Calculated properties

We ran r2SCAN+rVV10 on the S_Se defect (next to 1 Mo and 2 Ti) in TiMo3Se3Te5 (#1) (substituted fraction x = 1/6) and found that its DOS near E_F (about ±0.4 eV) is 0.425 states/eV per atom.
When Sr4Au5Ge3 (strontium gold germanide) (#8) is calculated with DFT-LDA, the DOS near E_F (about ±0.4 eV) is 0.346 states/eV per atom.